Task: estimate the ωB97X-D3(BJ) result for gaseous Cr(CO)4(PH3)⁺ (quartet, cation of: tetracarbonyl(phosphine)chromium) (remark: a ground state's spin is unsure).
Answer: zero-point energy EZP 1.604 eV

Q: What does ωB97X-D3(BJ) give for gaseous Cr(C2H4)(CO)5⁻ (doublet, in loosely held pieces, anion of: pentacarbonyl(ethylene)chromium)?
A: The zero-point energy EZP is 2.547 eV.

Task: estimate the ωB97X-D3(BJ) result for gaseous SnF(hmds)⁺ (doublet, cation of: (bis(trimethylsilyl)amido)fluorotin).
Answer: zero-point energy EZP 6.284 eV

Q: What does ωB97X-D3(BJ) give for gaseous CoCp(thf) (name: (cyclopentadienyl)(tetrahydrofuran)cobalt)?
A: The zero-point energy EZP is 5.524 eV.

Task: estimate the ωB97X-D3(BJ) result for gaseous Cu(nacnac)(SMe2) (name: (dimethyl sulfide)(N,N'-dimethyl-2,4-pentanediiminato)copper).
Answer: zero-point energy EZP 7.423 eV

Q: What does ωB97X-D3(BJ) give for gaseous La(OH)(OiPr)2⁻ (doublet, anion of: hydroxodiisopropoxolanthanum)?
A: The zero-point energy EZP is 5.599 eV.

Task: estimate the ωB97X-D3(BJ) result for gaseous GaMe3(py)⁻ (doublet, anion of: trimethyl(pyridine)gallium).
Answer: zero-point energy EZP 5.266 eV

Task: estimate the ωB97X-D3(BJ) result for gaseous W(CO)5(PMe3) (name: pentacarbonyl(trimethylphosphine)tungsten).
Answer: zero-point energy EZP 4.288 eV

Q: What does ωB97X-D3(BJ) give for gaseous Co(CF3)(CO)4⁻ (doublet, anion of: tetracarbonyl(trifluoromethyl)cobalt)?
A: The zero-point energy EZP is 1.192 eV.

Q: What does ωB97X-D3(BJ) give for gaseous CoH(cod)⁺ (doublet, rearranged, cation of: (1,5-cyclooctadiene)hydridocobalt) (remark: a ground state's spin is unsure)?
A: The zero-point energy EZP is 5.286 eV.

Task: estimate the ωB97X-D3(BJ) result for gaseous Hf(NiPr2)(OMe)3 (name: (diisopropylamido)trimethoxohafnium).
Answer: zero-point energy EZP 8.713 eV

Q: What does ωB97X-D3(BJ) give for gaseous Pt(CO)2(NCMe) (name: (acetonitrile)dicarbonylplatinum)?
A: The zero-point energy EZP is 1.721 eV.

Task: estimate the ωB97X-D3(BJ) result for gaseous Ge(dmae)2⁺ (doublet, cation of: bis(2-dimethylaminoethoxo)germanium).
Answer: zero-point energy EZP 8.047 eV

Task: estimate the ωB97X-D3(BJ) result for gaseous ScCp2(SiH3)⁺ (doublet, rearranged, cation of: bis(cyclopentadienyl)(silyl)scandium).
Answer: zero-point energy EZP 5.307 eV

Task: estimate the ωB97X-D3(BJ) result for gaseous Pt(OH)(Me-amd)⁺ (doublet, cation of: (N,N'-dimethylacetamidinato)(hydroxo)platinum).
Answer: zero-point energy EZP 3.948 eV